Fe2AlGe (Fmm2), spins alternating (010) planes | BEEF-vdW (remark: doubtful) | magnetic moment: 0.0 μB/atom
CoCrF6 (R-3) | DFT-HSE06 | magnetic moment: 0.1 μB/atom
YUBi2 (P4/mmm) | HSEsol | magnetic moment: 0.7 μB/atom
VSeTe (P-3m1) | TASK | magnetic moment: 0.3 μB/atom